Computed values

| Crystal | Symmetry | Theory | Remark | ΔEf [eV/atom] | measured |
|---|---|---|---|---|---|
| Au4In3Sn2Sb | P3m1, #156 | DFT (PBEsol) | - | -0.19 | - |
| Zr2TiCrN4 | Imma | DFT (PBEsol) | - | -1.54 | - |
| Ca2SnN2 | C2/m | hybrid DFT (HSE06) | - | -0.47 | - |
| Co3Ru3Al5Ge | Cmm2, #35 | DFT (PBEsol) | - | -0.58 | - |
| HfTaZr | P4/nmm, #129 | DFT (r2SCAN) | - | 0.18 | - |
| AgKMnTe2 | I-4m2, #119 | GAM | doubtful: it includes the strain energy of another functional's geometry | -0.39 | - |
| Pt2ZrS3Te3 | P3m1, #156 | SG4 | doubtful: it includes the strain energy of another functional's geometry | -0.59 | - |
| Pb2CN2Cl2 | C2/m, #12 | DFT (r2SCAN) | - | -0.64 | - |
| Pt3CuAl4 | Pmmm, #47 | DFT (r2SCAN) | - | -0.84 | - |
| LaIr2AsSi | I4mm, #107 | DFT (r2SCAN) | - | -0.96 | - |
| Mg2ZnHg4Te7 | R3m, #160 | AM05 | doubtful: it includes the strain energy of another functional's geometry | -0.37 | - |
| Cu4Ru2NiAl9 | P4mm, #99 | PET-OMat-S (machine-learned potential) | - | -0.34 | - |
| Nb2MnPt9 | P4/mmm, #123 | DFT (r2SCAN) | doubtful: it includes the strain energy of another functional's geometry | -0.65 | - |
| MgZn3S3Te | P3m1 | DFT (PBEsol) | - | -0.80 | - |
| MoAg2 | Immm, #71 | WC | doubtful: it includes the strain energy of another functional's geometry | 0.61 | - |
| ZnHfO3 | Amm2, #38 | DFT (PBEsol) | - | -2.41 | - |
| CdSnO3 (cadmium metastannate) | Pnma, #62 | DFT (r2SCAN) | - | -1.66 | - |
| YPdTl | P-62m | DFT (r2SCAN) | - | -0.74 | - |
| Zr3IrNi3Si5 | R3m, #160 | DFT (PBEsol) | - | -0.54 | - |
| CaPbMo2O8 | I-4, #82 | DFT (r2SCAN) | - | -2.40 | - |
| VCu3 | Pmmn, #59 | DFT (LDA) | - | 0.14 | - |
| Sc6MnZnN2 | R32 | PET-OMat-S (machine-learned potential) | - | -0.82 | - |
| AuCu2Al | P21/m | DFT (r2SCAN) | - | -0.20 | - |
| cubic strontium titanate | Pm-3m, #221 | DFT (PBEsol) | - | -3.28 | formation enthalpy -1672.4 kJ/mol (298 K) |
| HfTiV2N4 | Pmm2 | DFT (PBEsol) | - | -1.55 | - |
| Hf5CoZn4 | P4/mmm, #123 | DFT (r2SCAN) | - | -0.22 | - |
| inverse Heusler Mn2CoSi | F-43m | OFR2 | doubtful | -0.40 | - |
| pyrite-type silica | - | DFT (r2SCAN) | - | -2.52 | SiO2 (alpha quartz, P3121): formation enthalpy -910.94 kJ/mol |
| Nb5Ir | C2/m, #12 | DFT (r2SCAN) | - | -0.29 | - |
| NbCrIr6 | P4/mmm | DFT (r2SCAN) | - | -0.43 | - |
| SrCu2GeTe4 | I-42m, #121 | PBEsol+D3 | doubtful: it includes the strain energy of another functional's geometry | -0.34 | - |
| Pb4HgSe5 | I4/mmm, #139 | PET-MAD-S 1.6 (machine-learned potential) | - | -0.56 | - |